Simulation summary

monoclinic AlGa3N2Sb2 (space group Cm) / GGA-PBEsol / average distance d_avg from Sb to the 4 nearest atoms: 2.874 Å